Task: estimate the RPBE + transition-state theory with r²SCAN vibrations result for the Ca-site vacancy at the Ca/Si-terminated surface of the CrB-type CaSi(001) slab (unreconstructed) (remark: the same calculation in r2SCAN missed its lab check on pure metals' adatoms; its lowest form is Si vacancy plus Si on Ca's site; may not be converged with the cell's size; this ideal face wouldn't be stable in equilibrium).
Answer: log₁₀ δD (surface mass transport, cm³/s, 100 °C, along [100], stoichiometric) -41.3, log₁₀ δD (surface mass transport, cm³/s, 300 °C, along [100], stoichiometric) -30.1 and log₁₀ δD (surface mass transport, cm³/s, 400 °C, along [100], stoichiometric) -27.0